{"formula": "Cd2In3Sn3O12", "sg": "#146", "case": "ISPIN = 1", "xc": "DFT-r2SCAN", "volume [Å³/atom]": 13}